[r2SCAN] MgGeSbAs in I212121, 3 + 3 superlattice: energy of formation = -0.2 eV per atom
[MACE-MPA-0 (machine-learned potential)] Ti4Ag in I4/mmm: energy of formation = 0.0 eV per atom